First-principles data

crystal & space group & case & method & remark & result \\
\hline
clean (0001) surface of ruthenium & - & band of the skeletal bend at N bonded to two C, Ru and Ta (mixed with the Ta-N stretch of N bonded to two C, Ru and Ta; rock of CH3 bonded to N; the higher in wavenumber of 2 such; 2 modes per cell) at the reacting site after the step Ta(NMe2)5 → Ta(NMe2)4* + NMe2*, supercell cross-section 1.0 nm² & PBEsol & such values missed their lab check in r2SCAN+rVV10; another conformer than in r2SCAN+rVV10; the product may have lower forms & harmonic wavenumber (intensity-weighted mean) 520 cm-1 \\
cubic Y2O3 & Ia-3 & Zr on Y's site next to a vacancy of O, charge -1, on the Y site with 6 O at 2.25 to 2.33 Å & r2SCAN & such values missed their lab check; the ground state's spin is unsure & initial-state O 1s binding-energy shift from the perfect crystal (one atom 3.6 Å from the defect's centre) -0.23 eV; initial-state O 1s binding-energy shift from the perfect crystal (one atom 3.7 Å from the defect's centre) -0.12 eV; initial-state O 1s binding-energy shift from the perfect crystal (one atom 3.8 Å from the defect's centre) -0.15 eV; initial-state O 1s binding-energy shift from the perfect crystal (one atom 4.8 Å from the defect's centre) -0.26 eV; initial-state O 1s binding-energy shift from the perfect crystal (one atom 5.2 Å from the defect's centre) -0.29 eV; initial-state O 1s binding-energy shift from the perfect crystal (one atom 5.5 Å from the defect's centre) -0.37 eV \\
the product complex of the gas-phase ligand exchange WO(CH3)F3 + Al(CH3)3 → WO(CH3)2F2 + Al(CH3)2F & - & singlet & r2SCAN-D4//ωB97X-D3(BJ) (ωB97X-V for some structures) & not checked against measurements & enthalpy at 298 K relative to the separated reactants -162.8 kJ/mol \\
bare Ag(111) following sulfur adsorption, 4.6 × 10¹⁴ cm⁻² S added & - & reaction H2S(g) → S(surface) + H2(g), 0.86 nm^2 surface supercell & RPBE//r2SCAN+rVV10 & r2SCAN+rVV10 missed its lab check; a rebuilt layer, which a real surface needn't reach & mean reaction energy (from zero up to this coverage) 0.02 eV \\
4H-silicon carbide & P6$_{3}$mc, hexagonal & Na incorporated on the C sublattice (Na$_{C}$), 4H, Na on the C(h) site, relaxed off-center into an interstitial–vacancy-like configuration, q = +2, 1 unpaired electron & r2SCAN & - & distance from Na to Si (the nearest Si among the neighbors of Na and of its starting site) 2.30 Å; stretching force constant between Na and Si (the nearest Si among the neighbors of Na and of its starting site) 8.4 eV/Å²; distance from Na to C (the 2 nearest C among the neighbors of Na and of its starting site) 2.39 Å; stretching force constant between Na and C (the 2 nearest C among the neighbors of Na and of its starting site) 2.0 eV/Å²; distance from Na to Si (the 2nd to 3rd nearest Si among the neighbors of Na and of its starting site) 2.41 Å; stretching force constant between Na and Si (the 2nd to 3rd nearest Si among the neighbors of Na and of its starting site) 6.7 eV/Å² \\
reaction Cu(hfac)2(g) + 11 H2O2(g) → Cu(s) + 10 CO2(g) + 6 H2O(g) + 12 HF(g) & - & hfac: hexafluoroacetylacetonate & RPBE//rev-vdW-DF2 & this method missed its lab check, putting depositions too far uphill & electronic reaction energy -41.87 eV; reaction free energy with each gas at 1 bar (200 °C) -53.35 eV; reaction free energy with each gas at 1 bar (300 °C) -55.58 eV; reaction free energy with each gas at 1 bar (400 °C) -57.80 eV \\
β-gallium(III) oxide & C2/m, monoclinic & Hf-Mg pair (Hf$_{Ga}$–Mg$_{Ga}$), charge state 0, at the Ga site coordinated by 6 O at 1.94–2.07 Å & r2SCAN & - & Bader charge of O (one atom 1.3 Å from the defect's centre) -1.33 e; Bader charge of O (one atom 1.5 Å from the defect's centre) -1.36 e; Bader charge of O (one atom 2.4 Å from the defect's centre) -1.34 e; Bader charge of O (one atom 2.5 Å from the defect's centre) -1.35 e; Bader charge of O (mean over 2 atoms 2.6 Å from the defect's centre) -1.33 e; Bader charge of Ga (one atom 2.8 Å from the defect's centre) 2.00 e \\
a-Al$_{2}$O$_{3}$ with OH coverage of 7.2 nm⁻² & - & Zr atom (bonded to 3 N and 5 C) of intact adsorbed ZrCp(NMe2)3, 0.45 nm⁻² coverage & r2SCAN on r2SCAN+rVV10 geometries & one small patch, and a learned potential made the glass; the surface is metastable, as it has a lower form; at best metastable, as a reacted form is lower; a bond of the surface opens & Bader charge of Zr (ground state) 2.27 e; Bader charge of Zr (with the core hole, counting its charge) 2.13 e; adsorbate's gain of Bader electrons with the core hole (which overstates the charge transfer) 0.10 \\
cubic indium(III) oxide & - & Se incorporated on the O sublattice (Se$_{O}$), charge +1, spin 1/2, about C1 symmetry, nucleus: In with 6 O at 2.16 to 2.22 Å, 3.44 Å from the atom with the most spin & PBEsol on HSE06 geometries & this charge is never the stable one & quadrupole coupling eQVzz/h of ¹¹⁵In 165 MHz; net spin on the atom (in its Voronoi cell) -0.003 electrons \\
Si-N cleavage reaction in silicon nitride wet etching by aqueous H$_{2}$PO$_{4}$⁻ (model cluster Si(NHSiH$_{3}$)$_{2}$(NH$_{2}$)-NHSiH$_{3}$) & - & 3 extra explicit H2O, [etchant] = 1 M, associative pathway & ωB97M-V/SMD//B3LYP-D4 & this method missed its lab check; the change with temperature is unreliable; ωB97M-V's Si-N barriers are far below those from measured etch rates & Gibbs energy barrier at 80 °C (largest rise from the reactants or any minimum reached first) 48.9 kJ/mol; log10 of the Eyring rate per bond in s⁻¹ (80 °C, 1 mol/L of etchant) 5.6; Gibbs energy barrier at 160 °C (largest rise from the reactants or any minimum reached first) 66.5 kJ/mol; log10 of the Eyring rate per bond in s⁻¹ (160 °C, 1 mol/L of etchant) 4.9 \\
interface-adjacent O vacancy for o-HfO$_{2}$(100) on a-SiO$_{2}$ & - & at a depth of 1.8 Å inside the orthorhombic HfO$_{2}$, measured from interface 1, with 3 Hf nearest neighbours & HSE06 & one site in one model; this method missed its lab check & effective correlation energy U (charge 0) 1.23 eV; effective correlation energy U (charge -1) -0.42 eV \\
amorphous In-Ga-Zn oxide (In:Ga:Zn = 2:1:1) & - & hydroxyl's O at interstitial H (charge -1; with two electrons trapped on metals) & r2SCAN & such values missed their lab check; a learned potential made the glass; most sites may ionize in a larger cell; some sites aren't minima in HSE06; most sites include a lasting rearrangement of the glass; most sites are probably less stable than at charge +1 & size of the quadrupole coupling C_Q of ¹⁷O (mean over 33 sites) 5.33 MHz; size of the quadrupole coupling C_Q of ¹⁷O (lowest of 33 sites) 2.08 MHz; size of the quadrupole coupling C_Q of ¹⁷O (highest of 33 sites) 7.01 MHz; scatter (1σ) of the size of the quadrupole coupling C_Q of ¹⁷O (over 33 sites) 1.04 MHz; size of the quadrupole coupling C_Q of ¹⁷O (mean over the 6 sites where it's bonded to 2 In and 1 Zn) 5.56 MHz \\
diamond(111), with one H on each top C atom, after replacing 4.6 H per nm² by Cl & - & removal of one surface atom as CCl(g), 0.88 nm^2 surface supercell & rev-vdW-DF2//r2SCAN+rVV10 & not checked against measurements; an upper bound & removal energy (at the easiest site found, with any ligands taken from the surface) 9.89 eV \\
hafnia & Pca2$_{1}$, orthorhombic & C-Sr pair (C$_{O}$–Sr$_{Hf}$), lowest-energy configuration for each charge state & HSE06 & not checked against measurements & transition level above valence band (0/-1) 3.39 eV; pressure coefficient of the transition level's height above the valence band (0/-1) 17 meV/GPa; pressure coefficient of the transition level's depth below the conduction band (0/-1) -8 meV/GPa \\
gaseous SiF2(OSiMe3) & - & name: difluoro(trimethylsiloxo)silicon & G0W0@ωB97X-D3(BJ)//ωB97X-D3(BJ) & not checked against measurements & binding energy of occupied level 1 (counted from the highest, with levels of like energy grouped) 9.5 eV; binding energy of occupied level 2 (counted from the highest, with levels of like energy grouped) 11.2 eV; binding energy of occupied level 3 (counted from the highest, with levels of like energy grouped) 13.3 eV; binding energy of occupied level 4 (counted from the highest, with levels of like energy grouped) 13.9 eV; binding energy of occupied level 5 (counted from the highest, with levels of like energy grouped) 14.1 eV; binding energy of occupied level 6 (counted from the highest, with levels of like energy grouped) 14.4 eV \\
gaseous AlCpCl2 & - & name: dichloro(cyclopentadienyl)aluminium & binary-encounter-Bethe (BEB) theory on G0W0 levels//ωB97X-D3(BJ) & not checked against measurements & electron energy at the peak of the ionization cross section 69 eV \\